Calculated properties

| formula | space group | system | method | atomic volume [Å^3/atom] |
|---|---|---|---|---|
| tetragonal tungsten bronze K₂LaNb₅O₁₅ | P4/mbm, tetragonal | (001) in-plane biaxial strain of -1.2% | CHGNet 0.3.0+D3(BJ) (machine-learned potential) | 13.7 |